## gas-phase dissociative electron attachment e⁻ + Mo(NtBu)Cl2 → MoCl2 + NtBu⁻
PBE0-D3(BJ)//ωB97X-D3(BJ) results
remark: not checked against measurements
thermochemical threshold energy at 0 K: 4.58 eV